DFT results

* MgAl3GeN5(150) slab (C2221): r2SCAN surface energy γ 2.29 J/m^2
* InSbSe3 (Pnma): r2SCAN+rVV10 ΔE_f -0.49 eV/atom
* CsAuAl2Te4 (C2/c), temperature: 300: Boltzmann equation in r2SCAN ratio of κ_L in the most conductive direction to that in the least conductive at 300 K (Boltzmann transport, r²SCAN) 1.35, average frequency-normalised phonon broadening at 300 K at the r2SCAN level 6.6 %, wave-like tunneling fraction of the lattice thermal conductivity at 300 K calculated with r2SCAN 70 %
* La3Ga2AlCr2O12 (P1): HSE06 calculated bandgap 4.30 eV
* UNi3(0001) slab (P63/mmc): r2SCAN surface energy γ 1.49 J/m^2
* Ti2Nb3B2 (Pmmn): linear response in PBEsol electron-phonon coupling constant 0.76
* Sr15LaBi12Br4 (Im-3m): r2SCAN+rVV10 ΔE_f -1.25 eV/atom
* AgGa3(101) slab (Pmm2): r2SCAN+rVV10 surface energy γ 0.77 J/m^2
* BaMn3O4 (Pmmm): r2SCAN+U magnetization M 0.00 Bohr magnetons per atom
* NdLuSc2O6 (P21/m): r2SCAN compression modulus 178 GPa
* alpha-Zr (P63/mmc), (10-10) surface: r2SCAN+D4 surface energy γ 1.89 J/m^2 [experiment: Zr (α (hcp), P63/mmc): mean surface energy = 1.9 J/m²]
* ordered TbNi3In0.5Al4.5 (P6/mmm): r2SCAN shear modulus 83 GPa, elastic modulus 204 GPa
* Bi2VTe4 (R-3m): PBEsol+U, on the structure from r2SCAN+rVV10, of the electrons alone, at long wavelengths birefringence 0.805, refractive index n 4.606
* orthorhombic CaGeO3 perovskite: HSE06 magnetization M 0.00 Bohr magnetons per atom
* Ag2NiSnO4 (P2/m): HSE06 (remark: with a line 65% as strong at 519 cm⁻¹) frequency of the highest-intensity Raman-active mode at the HSE06 level 498 cm^-1
* TiNiB (Cmcm): r2SCAN magnetization M 0.00 Bohr magnetons per atom